First-principles data

- monoclinic scandium aluminum nitride ScAl<sub>7</sub>N<sub>8</sub> (Cm), Mn on the Al site, an ordered alloy, on the 2a site with 4 N neighbours at a mean 1.91 Å: DD-RSH-CAM (remark: less sure for a partly filled d or f shell; this method missed its lab check) double donor level (+/2+) above E<sub>v</sub> 0.52 eV, double donor level (+/2+) below E<sub>c</sub> 5.48 eV, donor level (0/+) above E<sub>v</sub> 1.43 eV, donor level (0/+) below E<sub>c</sub> 4.57 eV, acceptor level (-/0) above E<sub>v</sub> 2.11 eV, acceptor level (-/0) below E<sub>c</sub> 3.89 eV
- tetragonal SrTiO3 (I4/mcm), Hg on Ti's site, net spin 1 μB at charge +1 and 0 μB at charge 0, in a metastable form at charge +1: r²SCAN (remark: one charge is never the lowest (negative U); depends on the cell's size; may include a distortion of the host itself; this method missed its lab check) donor level (0/+) above E<sub>v</sub> 0.65 eV, donor level (0/+) below E<sub>c</sub> 1.65 eV